Simulation summary

formula, space group, system, functional, remark, substitution energy [eV]
beta-NiMn, -, "Ge at the Mn position, 1 in 16", r2SCAN+rVV10, doubtful: it includes the strain energy of another functional's geometry, 0.31
La₂Ir₄GeAs₃, "P-4m2, No. 115", "Sn at the Ge position, 1 in 4", vdW-DF-C09, doubtful: it includes the strain energy of another functional's geometry, 0.97
Chevrel-phase SrMo₆Se₈, -, "P at the Se position (3-fold site), 1 in 16", PET-OMat-S (machine-learned potential), -, 1.09
M'-gadolinium orthotantalate, -, "Ge at the Ta position, 1 in 4", vdW-DF2, doubtful: it includes the strain energy of another functional's geometry, 7.31